First-principles data

## amorphous ternary oxide containing indium and zinc in a mole ratio of 1 to 2, O atom (neighbours Zn at 1.98 Å (which has 4 O), Zn at 2.01 Å (4 O), In at 2.15 Å (5 O), In at 2.33 Å (4 O); 3.18 Å from the defect) at an O vacancy (charge +1; the missing O was bonded to 1 In and 3 Zn; nearest metals Zn at 1.9 Å, Zn at 2.5 Å, In at 2.5 Å, Zn at 2.7 Å and Zn at 3.0 Å)
HSE06 on r²SCAN geometries results
remark: not checked against measurements; a learned potential made the glass; this form is never the stable one in HSE06
isotropic ¹⁷O hyperfine constant a_iso: -89.0 MHz
smallest-magnitude principal value of the ¹⁷O hyperfine tensor: -70.0 MHz
principal ¹⁷O HFCC (middle in magnitude): -70.0 MHz
principal ¹⁷O HFCC (largest in magnitude): -126 MHz